Simulation summary

According to HSE06-D3(BJ) on r²SCAN+rVV10 geometries, an isolated nitrogen atom on freestanding graphene with a one-ring, six-atom nanopore whose 6 rim carbons are replaced by oxygen (remark: barely checked against measurements) has a binding energy (at its deepest site, against the free atom, positive if bound) of 3.00 eV.
At the r²SCAN with HSE06 band edges level, Pt on the Ge site (Pt_Ge) in alpha-quartz GeO2 (P3121, No. 152) (remark: spin-orbit coupling matters here, and is left out; less sure for a partly filled d or f shell; a charge may not be stable; an unsure finite-size correction; the host's gap may be too narrow) shows a transition level above valence band (-2/-3) of 5.24 eV and a transition level below conduction band (-2/-3) of 0.24 eV.
At the LC-ωPBE-D3(BJ)/SMD//B3LYP-D4 level, the aqueous cleavage of the Mo-O bond of MoO2(OH)-OMoO2OH (a cluster model of MoO3) by HF2⁻ (no further explicit waters, etchant at 1 mol/L, an alternative to the lowest path found, a path on which the metal first binds the new group) (remark: this method missed its lab check; the metal has fewer neighbors than in many solids, so may react far more easily than its film; the metal may hold too few waters; with so few waters the barrier may be far off; ωB97M-V's barriers on metals are below measured ones; forms with a further bridge, which can be much lower, were left out) shows a Gibbs energy barrier at 25 °C (largest rise from the reactants or any minimum reached first) of 30.3 kJ/mol.
At the HSE06 ΔSCF on r²SCAN+rVV10 geometries level, a Cl atom (bonded to Si of the surface) of reacted SiMe3Cl (split into C3H9Si (on Si) and Cl (on Si)) on clean Si(111)(2×2), adatom–rest-atom model (surface coverage 0.65 nm⁻²) (remark: not checked against measurements; the real surface's full reconstruction is left out; other products may be lower) shows a core-level Cl 2p3/2 binding-energy shift (relative to Cl bonded to Si in gaseous SiMe3Cl) of -1.58 eV.
According to r2SCAN, an O atom (bonded to 2 In and 2 Zn; to 1 In, 1 Ga and 2 Zn without the defect; 3.17 Å from the defect) at an O vacancy with one H 4.2 Å away (charge -1; as H on metal; the missing O was bonded to 2 In and 1 Zn; the metals nearest to the vacant site are In at 1.6 Å, In at 1.8 Å, Zn at 2.2 Å, Zn at 2.6 Å and In at 3.4 Å) in low-density a-InGaZnO4 model with ρ = 5.24 g·cm⁻³ (remark: such values missed their lab check; a learned potential made the glass; metals trap two of the electrons, and in HSE06 such forms are almost never as stable as charge +1) has a quadrupole coupling C_Q of ¹⁷O of 2.38 MHz and a field-gradient asymmetry η of 0.83.
At the r²SCAN on HSE06 geometries level, the Li–Fe complex (Li_i–Fe_Ga) in wurtzite GaN (P63mc, No. 186) (charge +1, spin 5/2, about Cs symmetry, nucleus: Fe with 4 N at 1.96 to 1.99 Å, part of the defect and with the most spin) (remark: transition-metal guests' couplings missed their lab check; the orbital term is left out, and may be large) shows an isotropic ⁵⁷Fe hyperfine coupling a of -11.1 MHz and an axial ⁵⁷Fe hyperfine coupling b (A∥ = a + 2b) of 0.05 MHz.
According to r²SCAN+rVV10, the Al adatom on single-layer 1T-SnS2 (remark: this method missed its lab check on barriers; a lower route may have been missed; may depend on the cell and k-mesh) has a hopping diffusion barrier in the easiest direction of 1.535 eV.
According to r²SCAN+rVV10, the etch step (*Ge)GeF3 → *GeF + GeF2(g) (GeF2 leaving; once the site has reacted with 2 HF) on Ge(111):H (1 H per top Ge) (cell area 1.25 nm²) (remark: this method missed its lab check on barriers) has an activation barrier of 1.12 eV and an overall barrier (largest rise from any state to a later one, desorption included) of 1.12 eV.
At the transition-state theory on HSE06-D3(BJ)//r²SCAN+rVV10 with a CCSD(T) cluster correction level, the etch step (*O)2Si(CH3)2 + HF(g) + NH3(g) → (*O)SiF(CH3)2 + *OH + NH3(g) (HF breaking the Si-O back bond, with NH3 as the proton's relay) on a-SiO2 with 4.1 Si-CH3 groups/nm² (reacting Si: initial d(Si-O) = 1.64, 1.65 Å, d(Si-C) = 1.84, 1.85 Å, 1.64 Å bond broken, 1.45 nm² supercell) (remark: r2SCAN+rVV10 missed its lab check on barriers; may include the release of crowding strain; one patch of a glass that a learned potential made; one site of one small amorphous model) shows a log10 of the rate constant of crossing the barrier in s⁻¹ (from the adsorbed state, 25 °C) of -6.4, a log10 of the rate constant of crossing the barrier in s⁻¹ (from the adsorbed state, 250 °C) of 1.0 and a log10 of the rate constant of crossing the barrier in s⁻¹ (from the adsorbed state, 600 °C) of 4.8.
According to r²SCAN+rVV10, Pca2₁ Hf0.5Zr0.5O2 with 3.12% Sr on cation sites, compensated by vacancies on 1.56% of O sites (biaxially strained (+2%) (111) film, single Zr16Hf15SrO63 SQS, coherent polarization reversal through the tetragonal structure) (remark: the tetragonal structure is no minimum here, so the path may pass by others) has a volume per cation site (at the transition state) of 34.17 Å³ and a calculated band gap (at the transition state) of 4.36 eV.
At the HSE06 level, N on C's site near the interface of SiO2 on the polar faces of 4H-SiC (1.5 Å into the 4H-SiC from interface 1, the Si face, (0001), of 4H-SiC against SiO2, at a site bonded to 4 Si) (remark: one site in one model; this method missed its lab check; includes rebonding) shows a vertical level above valence band of 4H-SiC (charge 0 to +1) of 1.49 eV, a relaxation energy after the vertical transition (charge 0 to +1) of 1.60 eV and a mass-weighted displacement ΔQ between the charge states (+1/0) of 5.7 amu^½ Å.
At the PBEsol level, diffusion of the pair of substitutional Al and a vacancy on Ni sites along the (011) twin boundary in MnP-type NiSi (remark: not checked against measurements; a path might leave an antisite behind) shows a migration barrier (along [100]) of 2.11 eV, a migration barrier (along [01-1]) of 2.15 eV, a migration barrier in the easiest direction minus the bulk's of -0.07 eV and a migration barrier in the easiest direction minus the bulk's, plus the segregation energy of -0.81 eV.